DFT results

Er2Fe2Si2C (C2/m) by DFT-r2SCAN -> elastic tensor component C44 76.8 GPa, elastic tensor component C55 90.0 GPa, elastic tensor component C66 110 GPa, elastic tensor component C15 -18.0 GPa, elastic tensor component C25 -2.9 GPa, elastic tensor component C35 20.3 GPa
C4H6Cl4N2Te (P-1) by r2SCAN+rVV10 -> elastic tensor component C44 5.9 GPa, elastic tensor component C55 7.8 GPa, elastic tensor component C66 7.9 GPa, elastic tensor component C14 -0.7 GPa, elastic tensor component C15 0.8 GPa, elastic tensor component C16 0.5 GPa